First-principles data

NaTcP2 (P6_3/mmc) / r2SCAN / density 4.48 g/cm³ / energy above competing phases 21 meV/atom / cohesive energy 4.08 eV/atom
CaPtP (P6_3/mmc) / r2SCAN / density 7.39 g/cm³ / energy above competing phases 29 meV/atom / cohesive energy 4.98 eV/atom / states at Fermi level 0.46 per eV per atom